* α-cristobalite SiO2(101) with 4.9 single silanols per nm², band of the O-H stretch of weakly hydrogen-bonded OH bonded to Si (the higher in wavenumber of 2 such; 2 modes per cell) at the reacting site before the step O-H* + SiMe3(OEt) → O-SiMe2(OEt)* + CH4, 1.6 nm² cell: rev-vdW-DF2 mean length of the stretching bonds 0.976 Å